Simulation summary

Tl8SeI3Cl3 (#166) | r²SCAN+rVV10 | enthalpy of formation: -0.80 eV per atom